Simulation summary

Q: What does harmonic transition-state theory on optB88-vdW//rev-vdW-DF2 give for the bond scission of adsorbed CH$_{3}$C(C)C(C)CH$_{2}$ that gives CH$_{3}$C(C)C(C)CH* and H* on ruthenium (10-11) (remark: the same calculation in rev-vdW-DF2 missed its lab check on barriers)?
A: The log10(k$_{f}$/s⁻¹) at 200 °C is 6.1, the log10(k$_{f}$/s⁻¹) at 300 °C is 7.4, the log10(k$_{f}$/s⁻¹) at 400 °C is 8.3 and the log10(k$_{rev}$/s⁻¹) at 300 °C, per site at unit coverages is 7.3.

Q: What does harmonic transition-state theory on r2SCAN+rVV10//rev-vdW-DF2 give for the reaction MoCp(CO)3* → MoCp(CO)2* + CO* on Mo(110) (remark: the same calculation in rev-vdW-DF2 missed its lab check on barriers)?
A: The log10(k$_{f}$/s⁻¹) at 200 °C is 8.2, the log10(k$_{f}$/s⁻¹) at 300 °C is 9.2, the log10(k$_{f}$/s⁻¹) at 400 °C is 9.8 and the log10(k$_{rev}$/s⁻¹) at 300 °C, per site at unit coverages is 7.8.

Task: estimate the harmonic transition-state theory on RPBE//rev-vdW-DF2 result for the reaction C6H6* → cyclo[CCHCHCHCHCH]* + H* on Rh(211).
Answer: log10(k$_{f}$/s⁻¹) at 200 °C 1.3, log10(k$_{f}$/s⁻¹) at 300 °C 3.5, log10(k$_{f}$/s⁻¹) at 400 °C 5.0, log10(k$_{rev}$/s⁻¹) at 300 °C, per site at unit coverages 7.2 and base-10 logarithm of the reactive sticking coefficient at 300 °C -5.4

Q: What does harmonic transition-state theory on r2SCAN+rVV10//rev-vdW-DF2 give for the bond scission of adsorbed CH$_{3}$N(CH)CH$_{2}$ that gives CH$_{3}$N(C)CH$_{2}$* and H* on iridium (111) (remark: the same calculation in rev-vdW-DF2 missed its lab check on barriers)?
A: The log10(k$_{f}$/s⁻¹) at 200 °C is 7.7, the log10(k$_{f}$/s⁻¹) at 300 °C is 8.7, the log10(k$_{f}$/s⁻¹) at 400 °C is 9.5 and the log10(k$_{rev}$/s⁻¹) at 300 °C, per site at unit coverages is 7.0.

Task: estimate the harmonic transition-state theory on rev-vdW-DF2 result for the loss of one H atom from adsorbed CHCNCH to the Al/Ir-terminated IrAl(110) surface, leaving CHCNC* and H* (remark: this method missed its lab check on barriers).
Answer: log10(k$_{f}$/s⁻¹) at 200 °C 1.4, log10(k$_{f}$/s⁻¹) at 300 °C 3.5, log10(k$_{f}$/s⁻¹) at 400 °C 5.0 and log10(k$_{rev}$/s⁻¹) at 300 °C, per site at unit coverages 2.6